1. AlN(10-10) with 1 ML NH2 atop surface Al and 1 ML H atop surface N (one per site), band of the skeletal bend at CH2 bonded to C and N (mixed with the antisymmetric Hf-N stretch of N bonded to two C and Hf; skeletal bend at N bonded to two C and Hf; one mode per cell) at the reacting site after the step N-H* + Hf(NEtMe)4 → N-Hf(NEtMe)3* + HNEtMe, 0.9 nm² per periodic cell: r2SCAN+rVV10 (remark: noisy force constants; the product may have lower forms) wave number (harmonic) 416 cm-1, harmonic frequency with H replaced by D 368 cm-1
2. pristine Mo(110), band of the scissor of NH2 bonded to two Mo (one mode per cell) at the reacting site after the step NH3 → NH2* + H* (NH3 dissociates at a bond to H), 1.1 nm² per periodic cell: r2SCAN+rVV10 (remark: such values missed their lab check in r2SCAN+rVV10; the product may have lower forms) wave number (harmonic) 1544 cm-1, harmonic frequency with H replaced by D 1139 cm-1
3. (101) surface of α-cristobalite SiO2 with 4.9 Q³ silanols/nm², band of the scissor of NH2 bonded to Mo (one mode per cell) at the reacting site after the step O-MoCl4* + NH3 → O-MoCl3(NH2)* + HCl (earlier: MoCl5 binds at O-H and loses Cl as HCl), 1.6 nm² per periodic cell: r2SCAN+rVV10 (remark: such values missed their lab check in r2SCAN+rVV10; the product may have lower forms) wave number (harmonic) 1538 cm-1, harmonic frequency with H replaced by D 1152 cm-1
4. dimerized Si(100)-(2×1) slab with one Si–NH2 and one Si–H bond per dimer (all Si–NH2 on the same side of the row), band of the Hf-N stretch of NH bonded to Hf and Si (mixed with the skeletal bend at Si bonded to N and three Si; one mode per cell) at the reacting site after the step N-H* + HfCl4 → N-HfCl3* + HCl, 1.2 nm² per periodic cell: r2SCAN+rVV10 (remark: the product may have lower forms) wave number (harmonic) 588 cm-1, harmonic frequency with H replaced by D 542 cm-1
5. gaseous POF⁻, doublet, anion of: fluorooxophosphorus: ωB97X-D3(BJ) harmonic vibrational frequency of mode 1 of 3 (ascending order) 362 cm-1, harmonic vibrational frequency of mode 2 of 3 (ascending order) 622 cm-1, harmonic vibrational frequency of mode 3 of 3 (ascending order) 1139 cm-1
6. 4H-SiC, complex formed by a substitutional Cl impurity at the C site and a substitutional B impurity at the C site, 4H polytype, charge 0, C1 symmetry, local vibrational mode: the only one, mainly a stretch of Si-B: HSE06 at r2SCAN's lattice (remark: may lie within the host's longitudinal optical band) wave number within the harmonic approximation 984 cm-1
7. c-In2O3, complex formed by an interstitial H atom and an interstitial F atom, charge 0, C1 symmetry, local vibrational mode: the highest of 6, mainly a stretch of O-H: PBEsol at r2SCAN's lattice wave number within the harmonic approximation 3260 cm-1
8. otherwise H-covered Ge(110), band of the rock of SiH2 bonded to Ge and Si (mixed with the rock of SiH3 bonded to Si; one mode per cell) at the reacting site after the step Si2H6(g) → Si2H5* + H* (at two bonded surface atoms (bare Ge and bare Ge)), 1.4 nm² cell: r2SCAN+rVV10 (remark: the product may have lower forms; less sure, as it couples to atoms that were held) wave number (harmonic) 323 cm-1, harmonic frequency with H replaced by D 240 cm-1